Simulation summary

bismuth oxide fluoride (P21/c, No. 14) by r2SCAN shifted to the HSE06 gap => static index of refraction (electronic only) 2.04, optical permittivity ε_opt 4.16, 589 nm refractive index 2.10, long-wavelength refractive-index anisotropy 0.042, refractive-index anisotropy at 589 nm 0.049, reciprocal dispersive power 24 [measured: BiOF (zavaritskite, P4/nmm): refractive index 2.213 (at 589 nm)]
PaRb3S4 (Cmmm, No. 65) by r2SCAN+rVV10 shifted to the HSE06 gap => refractive index at 589 nm for light polarized along a 2.03, refractive index at 589 nm for light polarized along b 2.27, real part of the refractive index for E ∥ c at 589 nm 2.22
Pd6Si5 (P21/m, No. 11) by r2SCAN => worst-axis resistivity scaling figure of merit ρ_0 × λ 68.1 ×10⁻¹⁶ Ω m²
Al4GaMg (Cmmm, No. 65) by r2SCAN (remark: metallic, and in good metals electrons carry most of the heat) => Pugh's ratio B/G 2.23, longitudinal elastic wave velocity (v_l) 5.97 km s⁻¹, transverse elastic wave velocity v_t 3.16 km s⁻¹, v_m 3.53 km s⁻¹, Debye temperature T_D 410 K, κ_L,min 1.0 W/m·K
ordered Hf0.25Ti0.75Mn (P4/mmm, No. 123) by r2SCAN => volume-specific absorption cross-section σ_abs/V of a small sphere in H₂O (400–700 nm) 15 μm²/μm³, volume-specific absorption cross-section σ_abs/V of a small sphere in H₂O (700–1350 nm) 9.5 μm²/μm³
Ca5O6Sr (C2/m, No. 12) by r2SCAN => average volume per atom 14.3 Å3/atom
CaGe2Ni4Yb (P-6m2, No. 187) by r2SCAN => average volume per atom 17.0 Å3/atom
S2SnTa (P-6m2, No. 187) by r2SCAN => number of 5s electrons per tin atom in filled states 1.7, centroid of the occupied Sn 5s PDOS (E_F = 0) -6.60 eV, number of 5p electrons per tin atom in filled states 2.1, centroid of the occupied Sn 5p PDOS (E_F = 0) -3.66 eV, number of 5d electrons per tantalum atom in filled states 4.0, number of 3p electrons per sulfur atom in filled states 4.5
MnAlSi (P4/nmm) by r2SCAN => d_NN(Mn–Si) 2.45 Å, d_NN(Al–Si) 2.47 Å
GeRh2Ti (I4/mmm, No. 139) by r2SCAN => average partial charge on rhodium by Bader partitioning -0.75 e, average partial charge on titanium by Bader partitioning 1.49 e, average partial charge on germanium by Bader partitioning 0.00 e
GaNiPd2 (Fmmm, No. 69) by r2SCAN => logarithmic volume derivative of the magnetic moment 2.92, bulk modulus (K) 176 GPa
EuFrI3 (Cmcm, No. 63) by r2SCAN+rVV10 => saturation magnetization 0.35 T
Cl10NaPu4 (I4/m, No. 87) by r2SCAN+U => N(E_F) 0.82 per eV per atom
La2PdSn6 (Amm2, No. 38) by r2SCAN => unscreened intraband plasma energy 3.40 eV, minimum unscreened plasma energy over polarizations 1.76 eV, lowest bulk plasmon energy 12.94 eV, negative of the ratio of the real to the imaginary part of the permittivity at 633 nm 0.05, solar energy absorption of an opaque layer 40 %, luminous transmittance of a 10 nm thick film 25 %
Ag2Br6Rb2Sr (C2/m, No. 12) by r2SCAN + SOC => valence-band spin-splitting energy 0.00 meV, valence-band linear Rashba/Dresselhaus spin-splitting coefficient 0.00 eV Å, SOC-induced conduction-band spin splitting 0.00 meV, conduction band spin splitting parameter α_c 0.00 eV Å
ClI2NbO (C2, No. 5) by r2SCAN+rVV10 => formation energy per atom -1.46 eV atom⁻¹
Al8Fe3Ir4 (Pm-3m, No. 221), 193Ir Mössbauer spectrum by r2SCAN => ⟨δ⟩ relative to Ir metal 0.65 mm/s
chromium tetraphosphide (C2/c, No. 15) by r2SCAN => number of 3d electrons per chromium atom in filled states 5.3, centroid of the occupied Cr 3d PDOS (E_F = 0) -2.47 eV, number of 3p electrons per phosphorus atom in filled states 3.4, centroid of the occupied P 3p PDOS (E_F = 0) -5.01 eV
AlNiPt3 (Cmcm, No. 63) by r2SCAN => μ_Ni 0.87 Bohr magnetons
AgSnSeS (P4mm) by r2SCAN+rVV10 => plasma energy 4.96 eV, rms band velocity at the Fermi level 8.42 ×10⁵ m/s, resistivity–mean free path product (ρλ) 18.3 ×10⁻¹⁶ Ω m², minimum unscreened plasma frequency 1.03 eV, ω_p,max 6.03 eV, product of bulk resistivity and mean free path (ρ_0λ) along the optimal axis 12.4 ×10⁻¹⁶ Ω m²
BaN2Si (Pnma, No. 62) by r2SCAN shifted to the HSE06 gap => static index of refraction (electronic only) 2.28, optical permittivity ε_opt 5.18, 589 nm refractive index 2.37, long-wavelength refractive-index anisotropy 0.019, refractive-index anisotropy at 589 nm 0.017, reciprocal dispersive power 19
C13H13NO (P-1, No. 2) by r2SCAN+rVV10 => effective electron mass at 21° to the a direction 1.9 mₑ, electron effective mass along a direction 14° from [110] 2.8 mₑ, effective electron mass at 2° to the ab-plane normal 21 mₑ
B2CDyRh2 (I4/mmm, No. 139) by r2SCAN => average volume per atom 12.2 Å3/atom
La3N6Ti2 (I4/mmm, No. 139) by r2SCAN (remark: metallic, and in good metals electrons carry most of the heat) => Pugh's ratio B/G 2.09, longitudinal elastic wave velocity (v_l) 6.56 km s⁻¹, transverse elastic wave velocity v_t 3.55 km s⁻¹, v_m 3.96 km s⁻¹, Debye temperature T_D 483 K, κ_L,min 1.3 W/m·K